Simulation summary

HSE06+D3(BJ) run on As2OS2 (P1, #1), As_i^0, 30-atom cell, from the pure elements (remark: doubtful: it includes the strain energy of another functional's geometry) finished: ΔEf = 1.97 eV
r2SCAN+SOC run on Ga6N5As (Cm, #8), V_N^0 (site 3 of 5), 24-atom cell, from the pure elements (remark: doubtful: it includes the strain energy of another functional's geometry) finished: ΔEf = 3.21 eV